Simulation summary

According to r²SCAN, Be2Mg2Se3Te (R3m) (remark: doubtful) has a CBM effective mass of 0.38 m_0.
At the r²SCAN level, KLiS (P-6m2) shows a CBM effective mass of 0.37 m_0.
According to r²SCAN, InAl3BiAs3 (Pm) has a CBM effective mass of 0.09 m_0.
According to GGA-PBEsol, NbOIBr (P1) (remark: doubtful) has a CBM effective mass of 1.04 m_0.